With HSE06 on r²SCAN geometries, we obtain for InAlP2 (P-4m2) at a substitutional Si doping level of 1.4×10²¹/cm³ (12.5% of In positions) (ordered alloy, periodic array of neutral dopants, at the undoped r2SCAN lattice, no spin-orbit coupling) (remark: not checked against measurements; the Fermi level is uncertain; the sampled k-points may miss some valleys) a Fermi energy measured from the bottom of the conduction band of 0.403 eV.
With LAK on r²SCAN geometries, we obtain for In_Zn-doped MgZnO2 (Pmc2_1, 3.12% of Zn sites, 6.6×10^20 cm^-3) (ordered alloy, periodic array of neutral dopants, at the undoped r2SCAN lattice, no spin-orbit coupling) (remark: not checked against measurements) a Fermi energy measured from the bottom of the conduction band of 0.683 eV.
Calculations on Zn2SnO4 (P4122) with Ce on 12.5% of the Zn sites (3.1×10²¹ cm⁻³) (periodic array of neutral dopants, site beside 4 O, at the undoped r2SCAN lattice, no spin-orbit coupling) with LAK on r²SCAN geometries (remark: not checked against measurements) yield a Fermi energy measured from the bottom of the conduction band of 1.762 eV.
With LAK on r²SCAN geometries, we obtain for anatase TiO2 (I41/amd) with Sb on 6.25% of the Ti sites (1.8×10²¹ cm⁻³) (periodic array of neutral dopants, at the undoped r2SCAN lattice, no spin-orbit coupling) (remark: not checked against measurements; the Fermi level is uncertain) a Fermi energy measured from the bottom of the conduction band of 0.421 eV.
With LAK on r²SCAN geometries, we obtain for GaN (P63mc) with Cl on 2.78% of the N sites (1.2×10²¹ cm⁻³) (periodic array of neutral dopants, at the undoped r2SCAN lattice, no spin-orbit coupling) (remark: not checked against measurements; the Fermi level is uncertain) a Fermi energy measured from the bottom of the conduction band of 1.715 eV.
With LAK on r²SCAN geometries, we obtain for ZnO (P63mc) with P on 6.25% of the Zn sites (2.6×10²¹ cm⁻³) (periodic array of neutral dopants, at the undoped r2SCAN lattice, site symmetry m, no spin-orbit coupling) (remark: not checked against measurements) a penetration of the Fermi level into the conduction band of the impurity-free host with as many electrons in a uniform positive background of 1.746 eV.
With LAK on r²SCAN geometries, we obtain for InN (P63mc) with S on 2.78% of the N sites (8.9×10²⁰ cm⁻³) (periodic array of neutral dopants, at the undoped r2SCAN lattice, no spin-orbit coupling) (remark: not checked against measurements) a penetration of the Fermi level into the conduction band of the impurity-free host with as many electrons in a uniform positive background of 1.523 eV.
Calculations on Te-doped BAs (F-43m, 6.25% of As sites substituted, 2.3×10²¹ cm⁻³) (periodic array of neutral dopants, at the undoped r2SCAN lattice, no spin-orbit coupling) with r²SCAN (remark: not checked against measurements) yield an EF − EC (rigid-band approximation, undoped host at the same electron concentration) of 0.440 eV and a rigid-band density of states at the Fermi level of the undoped host at the same electron concentration of 9.4e+21 per eV per cm³.
Calculations on BP (F-43m) with S on 1.56% of the P sites (6.7×10²⁰ cm⁻³) (periodic array of neutral dopants, at the undoped r2SCAN lattice, no spin-orbit coupling) with LAK on r²SCAN geometries (remark: not checked against measurements) yield an EF − EC (rigid-band approximation, undoped host at the same electron concentration) of 0.188 eV and a rigid-band density of states at the Fermi level of the undoped host at the same electron concentration of 5.4e+21 per eV per cm³.
With HSE06 on r²SCAN geometries, we obtain for In2O3 in the Ia-3 structure with 3.12% substitution of In by Sb (9.5×10²⁰ cm⁻³) (periodic array of neutral dopants, site beside 6 O, at the undoped r2SCAN lattice, site symmetry -3, no spin-orbit coupling) (remark: not checked against measurements; another form is close in energy, and other methods may prefer it; the Fermi level is uncertain) a Fermi energy measured from the bottom of the conduction band of 1.779 eV.
With HSE06 on r²SCAN geometries, we obtain for cubic ZnS (F-43m) doped with I on 6.25% of the S sites (1.6×10²¹ cm⁻³) (periodic array of neutral dopants, at the undoped r2SCAN lattice, no spin-orbit coupling) (remark: not checked against measurements) an EF − EC (rigid-band approximation, undoped host at the same electron concentration) of 1.219 eV and a rigid-band density of states at the Fermi level of the undoped host at the same electron concentration of 6.5e+21 per eV per cm³.
Calculations on GaN:Cl (P6₃mc) with [Cl] = 6.1×10²⁰ cm⁻³ (1.39% of N sites) (periodic array of neutral dopants, at the undoped r2SCAN lattice, no spin-orbit coupling) with r²SCAN (remark: not checked against measurements) yield a penetration of the Fermi level into the conduction band of the impurity-free host with as many electrons in a uniform positive background of 1.343 eV.
With r²SCAN, we obtain for Sn-doped α-Ga2O3 (space group R-3c), 1.56% Sn on the Ga sublattice, 6.5×10²⁰ cm⁻³ (periodic array of neutral dopants, at the undoped r2SCAN lattice, no spin-orbit coupling) (remark: not checked against measurements) a Fermi energy measured from the bottom of the conduction band of 0.870 eV.
With HSE06 on r²SCAN geometries, we obtain for AlP (F-43m) with Te on 3.12% of the P sites (7.6×10²⁰ cm⁻³) (periodic array of neutral dopants, at the undoped r2SCAN lattice, no spin-orbit coupling) (remark: not checked against measurements; the Fermi level is uncertain) a Fermi energy measured from the bottom of the conduction band of 0.331 eV.
With TASK on r²SCAN geometries, we obtain for In2O3 (Ia-3) with Hf on 1.56% of the In sites (4.8×10²⁰ cm⁻³) (periodic array of neutral dopants, site beside 6 O, at the undoped r2SCAN lattice, site symmetry 2, no spin-orbit coupling) (remark: not checked against measurements; another form is close in energy, and other methods may prefer it) a Fermi energy measured from the bottom of the conduction band of 0.747 eV.
With HSE06 on r²SCAN geometries, we obtain for Zn2SnO4 (P4122) with Ti on 6.25% of the Zn sites (1.5×10²¹ cm⁻³) (periodic array of neutral dopants, site beside 6 O, at the undoped r2SCAN lattice, site symmetry 2, no spin-orbit coupling) (remark: not checked against measurements; the Fermi level is uncertain) a Fermi energy measured from the bottom of the conduction band of 1.388 eV.